DFT results

Crystal	Symmetry	System	Theory	Remark	Specific surface energy [J m⁻²]
MgScPd4Ga2	R-3m	(10-10) surface, 3.8 Å film	r²SCAN	-	1.35
La3Ir	Pnma	(100) surface, 3.7 Å film	PBEsol	-	1.12
BiAlTe3(0 1 0)	P2_1/m	film thickness 8.3 Å	PBEsol	-	0.21
half-Heusler MgPdSb	F-43m	(110) surface, 15.5 Å film	PBEsol	-	0.99
LaZr8	I4/mmm	(001) surface, 4.5 Å film	PET-OMAD-S (machine-learned potential)	-	1.09
Sr2RuH6(1 1 0)	Fm-3m	film thickness 8.0 Å	PBEsol	-	0.78
Hf4ZnInC2(11-20)	P-6m2	film thickness 4.9 Å	PET-MAD-S 1.6 (machine-learned potential)	-	2.26
CoCu5Al(1 0 0)	I4mm	film thickness 3.9 Å	r²SCAN	-	1.81
Ba2SrMg	P4/mmm	(110) surface, 18.3 Å film	LDA	doubtful: it includes the strain energy of another functional's geometry	0.41
Co2B	I4/mcm	(100) surface, 9.8 Å film	vdW-DF2	doubtful: it includes the strain energy of another functional's geometry	2.44
WRu2Zn(1 1 0)	Fm-3m	film thickness 4.3 Å	PBEsol	-	2.59
Au3Zn(11-20)	P-6m2	film thickness 8.7 Å	LDA	doubtful: it includes the strain energy of another functional's geometry	1.67